Simulation summary

We ran r²SCAN+rVV10 on MoSeTe in R3m and found that its lowest optical phonon at the zone centre (negative if imaginary) is 139.5 cm⁻¹. When MoSTe in R3m (-2.4% (0001) biaxial strain, out-of-plane dimension fixed) is calculated with PET-MAD-S 1.6+D3(BJ) (machine-learned potential), the lowest optical phonon at the zone centre (negative if imaginary) is 161.6 cm⁻¹.